DFT results

ordered YSc0.5In0.5N2 (space group C2/m, monoclinic), +1.2% [001] uniaxial strain / GGA-PBEsol / largest In–ligand distance in the first coordination shell: 2.434 Å / mean transverse strain ε_trans: -0.284 %
barium magnesium titanium oxide BaMgTi2O6 (space group Pmm2, orthorhombic) / GGA-PBEsol (remark: doubtful) / reciprocal of the direction-averaged inverse hole effective mass: 1.570 m0
ordered W0.75Mo0.25S2 (space group Pmm2, orthorhombic), -0.5% biaxial strain parallel to (010) / PBE+D3(BJ) / largest W–ligand distance in the first coordination shell: 2.404 Å / strain component in the direction normal to (010): 0.169 %
Ge4WSnO8 (space group P2/m, monoclinic) / GGA-PBEsol / N(E) within ~0.4 eV of EF: 0.195 states/eV per atom
Li-Ag-Sn compound LiAgSn2 (space group P-3m1, trigonal), same cell size and shape as LiCuSn2 / LAK / N(E) within ~0.2 eV of EF: 0.369 states/eV per atom / average band velocity magnitude at EF: 10.70 10⁵ m/s
Ag-Cu-In compound Ag2CuIn (space group P4/mmm, tetragonal) / MACE-MPA-0 (machine-learned potential) / single-crystal elastic constant C44: 27.41 GPa / polycrystalline Poisson's ratio ν (Hill average): 0.375
niobium phosphide NbP (space group P-6m2, hexagonal) / GGA-PBEsol / lowest ω_opt(Γ) (< 0 if imaginary): 345.0 cm^-1
SnGeSi10 (space group Cm, monoclinic) / GFN1-xTB (tight binding) / theoretical direct gap Eg,dir: 0.388 eV